DFT results

Within DFT-r2SCAN, Mn6Co5Al (Cmmm) is found to have a compression modulus of 78 GPa.

Zr₆Ni₁₆Si₇ G-phase was studied in DFT-r2SCAN, where its compression modulus equals 205 GPa.

ScNiAl2 (Cmcm) was studied in DFT-r2SCAN, where its compression modulus equals 114 GPa.

CaIn (Pm3̄m, no. 221) was studied in DFT-r2SCAN, where its compression modulus equals 38 GPa.

Within DFT-r2SCAN, VGe₂ (P6₂22, no. 180) is found to have a compression modulus of 145 GPa.

ThCr2Si2-type BaRh₂As₂ was studied in DFT-r2SCAN, where its compression modulus equals 83 GPa.

Cu₂ZrCl₆ (P1, no. 1) was studied in r²SCAN+D4, where its compression modulus equals 19 GPa.

Within r²SCAN+U, La₁₆ZnNi₇Ir₈O₄₈ (P1̄, no. 2) is found to have a compression modulus of 172 GPa.

Within DFT-r2SCAN, LaNi₉Si₂ (I4₁/amd, no. 141) is found to have a compression modulus of 179 GPa.

Sc₂SnN (P6₃/mmc, no. 194) was studied in DFT-r2SCAN, where its compression modulus equals 117 GPa.

Ca6Ag16N (Im-3m) was studied in DFT-r2SCAN, where its compression modulus equals 74 GPa.

Within DFT-r2SCAN, Mg₃Rh₃Sb (R3̄m, no. 166) is found to have a compression modulus of 120 GPa.

Within DFT-r2SCAN, Al₂C (P6₃/mmc, no. 194) is found to have a compression modulus of 131 GPa.

Y₄Pt₃Ga (Pmm2, no. 25) was studied in DFT-r2SCAN, where its compression modulus equals 99 GPa.

Within DFT-r2SCAN, ScSnH (P6̄m2, no. 187) is found to have a compression modulus of 79 GPa.

Hf₂Zr₂Co₂In₅ (P2/m, no. 10) was studied in DFT-r2SCAN, where its compression modulus equals 102 GPa.

Within DFT-r2SCAN, Fe₅CoGe₆ (P2/m, no. 10) is found to have a compression modulus of 123 GPa.

Ba₂Ti₃Nb₄O₁₈ (P2₁/c, no. 14) was studied in r²SCAN+U, where its compression modulus equals 108 GPa.

Within r²SCAN+U, Mg₄Mo₂O₉ (C2/c, no. 15) is found to have a compression modulus of 156 GPa.

Ba₆Sn₂O (P2₁/c, no. 14) was studied in r²SCAN+rVV10, where its compression modulus equals 22 GPa.

Ag₃ScCl₆ (R3̄, no. 148) was studied in r²SCAN+rVV10, where its compression modulus equals 44 GPa.

Within r²SCAN+U, Co16GeO3(CO3)15 (R32) is found to have a compression modulus of 131 GPa.

Within r²SCAN+rVV10, Li₁₃Sn₅ (P3̄m1, no. 164) is found to have a compression modulus of 32 GPa.

Within r²SCAN+U+rVV10, MnSn2I6 (C2/m) is found to have a compression modulus of 20 GPa.